compound; space group; theory; remark; result
Al2Pt3Ca; No. 191; optB88-vdW; -; "DOS within ~0.2 eV of EF 0.272 states/eV per atom; Hill shear modulus 71.50 GPa; E_VRH 182.5 GPa; elastic constant C11 229.9 GPa; elastic constant C12 72.08 GPa; elastic constant C13 85.95 GPa"
Sc4P3Se; Pm-3m; PET-OMAD-S (machine-learned potential); without LO-TO splitting; highest Γ-point phonon frequency 319 cm⁻¹